At the SevenNet-l3i5 (machine-learned potential) level, InGaNSb (space group P3m1) shows a Voigt–Reuss–Hill shear modulus of 14.67 GPa, a Hill Young's modulus EH of 40.45 GPa, a single-crystal elastic constant C11 of 71.39 GPa, a single-crystal elastic constant C12 of 47.61 GPa, a single-crystal elastic constant C13 of 40.76 GPa and a single-crystal elastic constant C33 of 101.7 GPa.
At the PBEsol level, KB2AsO6 (space group R-3, #148) shows a Voigt–Reuss–Hill shear modulus of 44.49 GPa, a Hill Young's modulus EH of 110.5 GPa, a single-crystal elastic constant C11 of 231.7 GPa, a single-crystal elastic constant C12 of 37.60 GPa and a single-crystal elastic constant C13 of 35.57 GPa.
According to TPSSh, InGaAlSb3 (indium gallium aluminum antimonide) (space group Cm, #8) ([001] axis strained uniaxially by +1.5%) has a calculated band gap of 0.86 eV.
According to WC, SrAuO2 (strontium gold oxide) (space group C2/m, #12) ([010] axis strained uniaxially by -0.5%) has a volume per atom of 15.5 Å³/atom.
According to r2SCAN, Au3BiTe4 (gold bismuth telluride) (space group C2/m, #12) has a mean distance between the Au site and its first-shell neighbors of 2.855 Å.
At the HSE06 level, CsSbN2 (space group Fd-3m, #227) (at a pressure of 1 GPa) shows an a-axis lattice constant of 8.839 Å, a density of 5.439 g/cm^3, an avg. NN distance rNN of 2.351 Å, a smallest first-neighbour distance of nitrogen of 1.914 Å, a longest center-to-vertex distance in the N coordination polyhedron of 1.914 Å and a ΔV/V of -0.972 %.
According to OFR2, LaPtAlO6 (lanthanum platinum aluminum oxide) (space group P312, #149) has an enthalpy of formation of -2.01 eV/atom.
According to PBEsol, Gd2CN2O2 (space group P-3m1, #164) (keeping the Nd2CN2O2 lattice) has a magnetic moment of 2.00 Bohr magnetons per atom.